DFT results

TiIrO4 (Cmmm); DFT-PBEsol; formation energy -1.93 eV per atom
TaW2N3 (No. 189); DFT-PBEsol; formation energy -0.66 eV per atom
Cd3Mg2ZnS4Se2 (No. 156); DFT (LDA); formation energy -0.88 eV per atom
Ti2Ni2GeSi (Pmn21); DFT (LDA); formation energy -0.85 eV per atom
AuTe2I (Pmma); rVV10 (remark: doubtful: it includes the strain energy of another functional's geometry); formation energy -0.17 eV per atom
VCoSi (No. 216); DFT (LDA) (remark: doubtful: it includes the strain energy of another functional's geometry); formation energy -0.62 eV per atom
ordered ZrTa0.5Nb0.5N2 (No. 25); vdW-DF-C09 (remark: doubtful: it includes the strain energy of another functional's geometry); formation energy -1.90 eV per atom
ordered Ta3.5Nb0.5CN (No. 6); PET-OMat-S (machine-learned potential); formation energy -0.74 eV per atom
ordered Hf0.5Zr0.5SnSi2O8 (No. 115); DFT-r2SCAN (remark: doubtful: it includes the strain energy of another functional's geometry); formation energy -2.92 eV per atom
Ti3Ta2Nb3C4 (No. 156); DFT-PBEsol; formation energy -0.61 eV per atom
InTe (indium(II) telluride) (No. 140); DFT-r2SCAN; formation energy -0.39 eV per atom; vs lab value: formation enthalpy -17.2 kcal/mol, or -0.373 eV/atom (298 K)
TaNbO5 (No. 26); DFT-r2SCAN; formation energy -2.88 eV per atom
ordered MgSn0.25Ge0.25Si0.5N2 (No. 1); rev-vdW-DF2 (remark: doubtful: it includes the strain energy of another functional's geometry); formation energy -0.95 eV per atom
Zn6TeSO4 (Cm); MACE-MPA-0 (machine-learned potential); formation energy -1.15 eV per atom
Ca3SiO (Imma); PBEsol+D3(BJ) (remark: doubtful: it includes the strain energy of another functional's geometry); formation energy -1.66 eV per atom
HfTaTiVSi8 (No. 8); DFT-PBEsol; formation energy -0.50 eV per atom
TaMo3S5Se3 (Pm); PBE+D3(BJ); formation energy -0.92 eV per atom
W3S4Se2 (Cm); RPBE (remark: doubtful: it includes the strain energy of another functional's geometry); formation energy -0.59 eV per atom
HfZrH4 (C2/m); DFT-PBEsol (remark: doubtful: it includes the strain energy of another functional's geometry); formation energy -0.63 eV per atom
ordered Sn0.5Ge0.5Te (No. 8); rev-vdW-DF2 (remark: doubtful: it includes the strain energy of another functional's geometry); formation energy -0.19 eV per atom
KRb5F6 (No. 12); DFT-r2SCAN; formation energy -2.88 eV per atom
PtNiGeSi (No. 11); DFT-PBE; formation energy -0.50 eV per atom
Ni6GeSi5 (No. 6); DFT-r2SCAN (remark: doubtful: it includes the strain energy of another functional's geometry); formation energy -0.35 eV per atom
Sc6Se3Te4S2, sheet; PET-OMAD-S+D3(BJ) (machine-learned potential); formation energy -1.40 eV per atom